Computed values

Q: What does DFT-PBEsol give for the (010) surface plane of orthorhombic Hf2ZrCN2 (Imm2, no. 44) (6.8 Å thick layer)?
A: The mean distance to the nearest neighbour is 2.207 Å, the distance between the film's outermost nuclei is 4.665 Å and the shortest distance between two atoms is 2.144 Å.